short-circuited Mo(110)/ZrO2(001)/Mo(110) capacitor with a polar Pca2_1 film, 8 cation planes thick, bcc Mo strained to fit the film, abrupt single-domain model, polarization counted from cubic fluorite, with 1/2 O added for each outermost cation at its top interface, polarized toward the top interface by RPBE on r2SCAN+rVV10 geometries (remark: the same calculation in HSE06 missed its lab check) => electron barrier (interface that the polarization points away from) 1.23 eV, electron barrier (interface that the polarization points toward) 1.21 eV, hole barrier (interface that the polarization points away from) 2.72 eV, hole barrier (interface that the polarization points toward) 2.74 eV
MFM capacitor of tetragonal (P4mm) KNbO3 (001) with its Ir-terminated IrAl(001) top and bottom electrodes shorted, 16 cation planes thick, ending in NbO2 below and KO above, CsCl-type IrAl strained to fit the film, abrupt single-domain model, polarized toward the top interface, reached by spontaneous reversal from the opposite polarity by TASK on r2SCAN+rVV10 geometries (remark: the same calculation in HSE06 missed its lab check; the electrode is strained by up to 6.1%; sensitive to the k-mesh; carriers spilled into the film in r2SCAN+rVV10, so barriers and fields reflect a pinned band edge, not the interface) => electron barrier (interface that the polarization points away from) 0.27 eV, electron barrier (interface that the polarization points toward) -0.30 eV, hole barrier (interface that the polarization points away from) 2.17 eV, hole barrier (interface that the polarization points toward) 2.74 eV